{"compound": "KMoB2O6", "space_group": "R-3", "method": "r²SCAN+U", "E above hull [meV atom⁻¹]": 71, "ρ [g/cm^3]": 3.38}